DFT results

Q: What does r2SCAN+rVV10 give for the reaction Nb-O + H2S → Nb-SH + H-O of one molecule with one Nb-O bond in vitreous Nb₂O₅ (attack on Nb bonded to 5 O, cleaving one typical 2.01 Å bond to O that bridges 2 Nb at 141°) (remark: this method missed its lab check on reaction energies; a learned potential made the glass; the search is unsure in glasses with a metal; the attacked bond doesn't fully break)?
A: The reaction free energy (25 °C, 1 bar of each gas) is 1.40 eV, the reaction free energy (400 °C, 1 bar of each gas) is 1.99 eV and the reaction free energy (900 °C, 1 bar of each gas) is 2.72 eV.

Q: What does r2SCAN give for a Ga atom (bonded to 4 O; 3.92 Å from the defect) at interstitial H (charge -1; as H on metal; nearest metals Zn at 1.8 Å, In at 1.8 Å, Zn at 3.2 Å, Ga at 3.4 Å and Ga at 3.7 Å) in amorphous multicomponent oxide with In, Ga and Zn cations in a mole ratio of 4:1:1 (remark: not checked against measurements; a learned potential made the glass; usually not the lowest form at this charge; includes a lasting rearrangement of the glass; without the cell's charged background, about 0.2 eV higher per unit of positive charge; with the core hole its sign may differ)?
A: The initial-state ΔBE(Ga 1s) vs. the Ga mean in the defect-free film is -0.03 eV and the initial-state Ga 1s core-level shift (CLS) from the same atom's binding energy in the pristine structure is 0.06 eV.

Q: What does r2SCAN+rVV10 give for the reaction F* + H* → HF(g) (recombinative desorption) at the two atoms of one dimer (Ge-F and Sn-H) on 2×1-reconstructed Ge(001), otherwise H-terminated (surface supercell of 2.56 nm²) (remark: not checked against measurements)?
A: The ΔE to the non-interacting products (reaction energy) is 1.40 eV, the reaction energy ΔE before by-product desorption, products adsorbed is 1.14 eV and the desorption energy of the gaseous product is 0.26 eV.

Q: What does optB88-vdW//rev-vdW-DF2 give for the surface reaction AlF* + H* = Al* + HF* on the Al/Ru-terminated (110) facet of RuAl (remark: this method puts whole depositions too far uphill)?
A: The reaction energy at infinite separation of the adsorbed species is 2.33 eV.

Q: What does r2SCAN+rVV10 give for the reaction N-H* + HfBr4 → N-HfBr3* + HBr (first ligand exchange) on β-Si₃N₄(0001) with 6.0 surface NH₂ and 6.0 surface NH species per square nanometre (surface supercell of 1.50 nm²) (remark: not checked against measurements)?
A: The ΔE_ads before reaction (negative if bound) is -1.23 eV.

Q: What does r2SCAN give for the Li_Zn–Si_Zn center in ZnO (charge +1, Cs symmetry, local vibrational mode: the 4th highest of 8 found about its light atoms, mostly of atoms other than the defect's Si and Li) (remark: further local modes may be missing)?
A: The KE(O)/KE(mode) for O at 1.67 Å from defect Si (higher ratio of 2 such atoms) is 0.30, the fraction of the mode's kinetic energy on an O atom 1.67 Å from the defect's Si (smaller fraction of 2 such atoms) is 0.29, the fraction of the mode's kinetic energy on one O atom 1.66 Å from the defect Si atom is 0.23, the fraction of the mode's kinetic energy on one O atom 1.64 Å from the defect Si atom is 0.14 and the KE(defect Si)/KE(mode) is 0.02.

Q: What does HSE06 give for the Ga_Sn–Zn_Sn center in rutile SnO₂ [P4₂/mnm, #136] (charge -2, spin 1/2, about Cs symmetry, nucleus: O with 1 Ga at 2.09 Å, 1 Sn at 2.14 Å and 1 Zn at 2.29 Å, with the most spin)?
A: The local p-channel spin population (PAW-sphere projection) is 0.736 electrons.

Task: estimate the rev-vdW-DF2 result for an ordered monolayer of the phosphonic acid C8H19O3P (R-PO(OH)2 → RPO3H* + H*, R = octyl, H* on a surface anion) on bare tetragonal SrTiO3(001), TiO2-ended (molecules packed at 2.2 per nm², 2 to a cell) (remark: not checked against measurements).
Answer: average reaction energy per adsorbate (uncoated surface and gas as reference, negative = favourable) -3.54 eV and area-normalized reaction energy with respect to the uncoated substrate and the vapor (negative values favorable) -7.8 eV/nm²

Q: What does r2SCAN give for polar orthorhombic (Pca21) ZrO2 with Ca on 3.12% of the cation sites and W on 3.12% of the cation sites (stress-free, one quasi-random Zr30CaWO64 cell) (remark: not checked against measurements)?
A: The VRH bulk modulus is 185 GPa and the modulus of rigidity (Hill average) is 100 GPa.

Task: estimate the rev-vdW-DF2 result for the band of the antisymmetric N-C stretch of CH3 bonded to N (mixed with the rock of CH3 bonded to N; the higher in wavenumber of 2 such; one mode per cell) at the reacting site after the step SiMe3* → SiMe2* + Me* (earlier: SiMe3(NMe2) dissociates at its bond to NMe2) on adsorbate-free Al(111) (simulation cell of 1.1 nm²) (remark: the product may have lower forms).
Answer: average length of the bonds undergoing the stretching vibration 1.482 Å

Task: estimate the LAK on r2SCAN geometries result for an O atom (bonded to 2 Ga and 1 Zn; 3.39 Å from the defect) at interstitial H (charge -1; as a hydroxyl; nearest metals Zn at 2.5 Å, Zn at 2.6 Å, Zn at 3.0 Å, Ga at 3.0 Å and Zn at 3.2 Å) in amorphous Ga-Zn-O with Ga:Zn = 1:1 (remark: such values missed their lab check; a learned potential made the glass; metals trap two of the electrons).
Answer: NQCC C_Q for ¹⁷O 4.52 MHz

Q: What does r2SCAN+rVV10 give for an anatase cell of 16 TiO₂ units with scandium replacing 1 of the titanium atoms and 1 Li in the interstices (energetically preferred among the configurations studied, mechanically free, space group No. 25 (Pmm2)) (remark: not checked against measurements)?
A: The smallest lattice constant is 3.799 Å, the length of the second-longest cell vector is 3.813 Å, the largest unit cell length is 9.507 Å, the volume per formula unit is 34.43 Å^3 and the maximum displacement from an ideal lattice site is 0.28 Å.